[r2SCAN+U] GaCrMo₂O₈ (space group Cm): calculated density = 4.98 g/cm³, decomposition energy ΔEd (compound minus competing phases) = 52 meV atom⁻¹
[DFT (r2SCAN)] Na₂SrGeSb₂(PO₄)₆ (space group C2/m): calculated density = 3.73 g/cm³, E_coh per atom = 5.08 eV per atom